Simulation summary

## Zn9In14Te6Se24 in C2, (001) surface
r2SCAN+rVV10 results
surface energy: 0.69 J m⁻²

## RbYTe4 in #125, (001) surface plane
r2SCAN+rVV10 results
remark: may be polar
surface energy: 0.64 J m⁻²

## Cu7Al2O10 in #2, (001) surface plane
r2SCAN+U+rVV10 results
remark: may be polar
surface energy: 1.27 J m⁻²

## SrLaMg2O3F3 in #26, (210) surface plane
r²SCAN results
surface energy: 1.10 J m⁻²

## NiSnP2S6 in #146, (10-11) surface plane
r2SCAN+rVV10 results
surface energy: 0.21 J m⁻²

## Pt3AgSn6 in #139, (112) surface plane
r²SCAN results
surface energy: 0.52 J m⁻²

## Ti2MnRu3Si2 in #115, (112) surface plane
r²SCAN results
surface energy: 2.33 J m⁻²

## ordered Mg0.75Cd0.25VF4 in #71, (100) surface plane
r2SCAN+U results
surface energy: 0.67 J m⁻²

## HfPd3 in #194, (11-20) surface plane
r²SCAN results
surface energy: 1.97 J m⁻²

## Bi3OTe3 in P63/m, (20-21) surface
r2SCAN+rVV10 results
surface energy: 0.37 J m⁻²

## Sr4AgTa3O12 in #14, (10-1) surface plane
r²SCAN results
surface energy: 0.77 J m⁻²

## ditantalum carbide in #186, (0001) surface plane
r²SCAN results
surface energy: 2.87 J m⁻²